DD-r²SCANH run on CaZrH6 (space group Fm-3m, no. 225) finished: calculated band-gap energy = 5.0 eV